formula, system, theory, Born effective charge Z* of Ba (average) [e], Born effective charge Z* of Zr (average) [e], Born effective charge Z* of O (average) [e]
monoclinic P21/c ZrO2 with 3.12% cation-site Ba doping and 1.56% of O sites vacant for charge compensation, "on a (001) polar-phase template at -2% epitaxial strain, in its own energetically favored orientation, one Zr31BaO63 quasirandom configuration", r²SCAN+rVV10, 2.92, 5.30, -2.65